{"formula": "(101)-oriented alpha-cristobalite SiO2 with 4.9 Q3 Si-OH surface sites per nm²", "case": "band of the bend of CH bonded to two C and Hf (the 5th highest in wavenumber of 6 such; 2 modes per cell) at the reacting site before the step O-Hf(C5H5)(NMe2)(OH)* + H2O → O-Hf(C5H5)(OH)2* + HNMe2 (earlier: HfCp(NMe2)3 binds at O-H and loses NMe2 as HNMe2, then H2O replaces the grafted group's NMe2 with OH, releasing HNMe2), lateral cell size 1.6 nm²", "xc": "r²SCAN+rVV10", "remark": "such values missed their lab check in r2SCAN+rVV10", "harmonic wavenumber of the lowest mode in the band [1/cm]": 907, "position of the band's highest-lying mode in the harmonic approximation [1/cm]": 925}
{"formula": "bare p(2x2) Si(100) slab with buckled Si–Si dimers", "case": "band of the antisymmetric deformation of CH3 bonded to N (mixed with the bend of CH bonded to two C and Hf; 12 modes per cell) at the reacting site after the step HfCp(NMe2)3 → Hf(C5H5)(NMe2)2* + NMe2*, lateral cell size 1.2 nm²", "xc": "r²SCAN+rVV10", "remark": "the product may have lower forms", "harmonic wavenumber of the lowest mode in the band [1/cm]": 1434, "position of the band's highest-lying mode in the harmonic approximation [1/cm]": 1496}